Computed values

## Sb2Te3 [R-3m], sheet, 3 layers
DFT (LDA) results
remark: doubtful: the gap is so narrow that the bands may be inverted
m_h* (harmonic average over directions): 0.358 m_e

## ZnSiN2 [R3m, no. 160]
DFT-PBE results
remark: without LO-TO splitting
highest phonon wavenumber at q = 0 (without LO–TO splitting): 985 cm^-1